First-principles data

r²SCAN gives tetragonal Al₈Fe₄Ho in I4/mmm, No. 139 a Drude plasma energy ħΩ_p of 3.96 eV, a root-mean-square Fermi velocity of 4.36 ×10⁵ m/s, a ρλ of 15.4 ×10⁻¹⁶ Ω m², a smallest intraband plasma frequency of 3.03 eV, a plasma frequency along the direction where it is highest of 4.36 eV and a ρλ product along the best axis of 12.8 ×10⁻¹⁶ Ω m².
r²SCAN gives orthorhombic Ga₃RhSc₂YGe₂ in Amm2, No. 38 a Drude plasma energy ħΩ_p of 2.74 eV, a root-mean-square Fermi velocity of 4.54 ×10⁵ m/s, a ρλ of 30.8 ×10⁻¹⁶ Ω m², a smallest intraband plasma frequency of 2.52 eV, a plasma frequency along the direction where it is highest of 2.98 eV and a ρλ product along the best axis of 23.3 ×10⁻¹⁶ Ω m².